## Pm-3m ScF3(110) on P31c Si3N4(10-10)
r2SCAN+rVV10 with HSE06 band edges results
VBM of ScF3 relative to Si3N4: -3.96 eV
CBM of ScF3 relative to Si3N4: -1.31 eV

## Pnma CoB(001) on P63mc BeO(10-10)
r2SCAN+rVV10 with HSE06 band edges results
remark: this method failed a lab check: a barrier's change between two metals on one substrate
Ec − EF at the interface: 5.11 eV
EF − Ev at the interface: 4.49 eV